{"formula": "β-Si3N4(0001) with 6.0 OH and 6.0 NH per nm²", "case": "band of the bend of NH bonded to two Si (the higher in wavenumber of 2 such; one mode per cell) at the reacting site before the step O-H* + SiMe3(NMe2) → O-SiMe3* + HNMe2, 1.5 nm² cell", "xc": "rev-vdW-DF2", "remark": "not checked against measurements", "absolute IR intensity A per cell (E-field perpendicular to the surface) [km/mol]": 10}
{"formula": "α-cristobalite SiO2(101) with 4.9 single silanols per nm²", "case": "band of the Si-O stretch of OH bonded to Si (mixed with the bend of OH bonded to Si; motion of the slab's own bonds; the lower in wavenumber of 2 such; one mode per cell) at the reacting site before the step O-MoCl4* + N2H4 → O-MoCl3(NHNH2)* + HCl (earlier: MoCl5 binds at O-H and loses Cl as HCl), 1.6 nm² cell", "xc": "DFT (PBEsol)", "remark": "not checked against measurements", "absolute IR intensity A per cell (E-field perpendicular to the surface) [km/mol]": 27}
{"formula": "Si(100)-(2×1), with one OH and one H on each dimer, and every OH on the same side of the row", "case": "band of the symmetric Mo-O stretch of O bonded to Mo and Si (mixed with the Si-O stretch of O bonded to Mo and Si; one mode per cell) at the reacting site after the step O-H* + O-MoO2Cl* → (O)2MoO2* + HCl (earlier: MoO2Cl2 binds at O-H and loses Cl as HCl), 1.2 nm² cell", "xc": "r2SCAN+rVV10", "remark": "not checked against measurements; the product may have lower forms", "absolute IR intensity A per cell (E-field perpendicular to the surface) [km/mol]": 1.0}
{"formula": "bare Ru(0001)", "case": "band of the torsion of CH3 bonded to N (the lower in wavenumber of 2 such; 2 modes per cell) at the reacting site after the step Ta(NMe2)5 → Ta(NMe2)4* + NMe2*, 1.0 nm² cell", "xc": "r2SCAN+rVV10", "remark": "not checked against measurements; the product may have lower forms", "absolute IR intensity A per cell (E-field perpendicular to the surface) [km/mol]": 0.8}
{"formula": "hydroxylated α-Al2O3(0001), with 15.3 bridging OH per nm²", "case": "band of the umbrella of CH3 bonded to Si (2 modes per cell) at the reacting site before the step O-H* + O-SiMe2(NMe2)* → (O)2SiMe2* + HNMe2 (earlier: SiMe2(NMe2)2 binds at O-H and loses NMe2 as HNMe2), 1.4 nm² cell", "xc": "r2SCAN+rVV10", "remark": "not checked against measurements", "absolute IR intensity A per cell (E-field perpendicular to the surface) [km/mol]": 19}
{"formula": "hydroxylated (-111) surface of monoclinic HfO2 with 2.3 terminal OH/nm² and 2.3 bridging OH/nm²", "case": "band of the symmetric Hf-O stretch of O bonded to two Hf and Mo (mixed with the antisymmetric Mo-F stretch of F bonded to Hf and Mo; Hf-O stretch of OH bonded to two Hf; one mode per cell) at the reacting site before the step O-MoF5* + H2O → O-MoF4(OH)* + HF (earlier: MoF6 binds at O-H and loses F as HF), lateral cell size 1.3 nm²", "xc": "r2SCAN+rVV10", "remark": "not checked against measurements; other bonds also changed, which the equation doesn't show; less sure, as it couples to atoms that were held", "absolute IR intensity A per cell (E-field perpendicular to the surface) [km/mol]": 0.0}
{"formula": "H/Si0.5Ge0.5(001)-(2×1) (covered except at the reacting site)", "case": "band of the rock of SiH3 bonded to Si (mixed with the motion of the slab's own bonds; 4 modes per cell) at the reacting site after the step Si2H6(g) → SiH3* + SiH3* (at the two atoms of one dimer (bare Si and bare Si)), lateral cell size 2.5 nm²", "xc": "r2SCAN+rVV10", "remark": "not checked against measurements; the product may have lower forms", "absolute IR intensity A per cell (E-field perpendicular to the surface) [km/mol]": 0.9}
{"formula": "clean (110) surface of molybdenum", "case": "band of the Si-F stretch of F bonded to Si (one mode per cell) at the reacting site before the step F* + SiF3* → SiF4 (earlier: SiF4 dissociates at its bond to F), lateral cell size 1.1 nm²", "xc": "r2SCAN+rVV10", "remark": "not checked against measurements", "absolute IR intensity A per cell (E-field perpendicular to the surface) [km/mol]": 85}